formula, case, method, remark, log10(kf/s⁻¹) at 200 °C, log10(kf/s⁻¹) at 300 °C, log10(kf/s⁻¹) at 400 °C
the reaction SiH2I2* → SiHI2* + H* on Si-terminated CoSi2(111) precovered with 1.3 iPr-amd per nm², "1.49 nm² cell, iPr-amd: N,N'-diisopropylacetamidinate", harmonic transition-state theory on RPBE//rev-vdW-DF2, "the barrier may be too low, as DFT didn't follow the whole path; the reactant is unbound in this method, so this means little", -1.7, 0.9, 2.7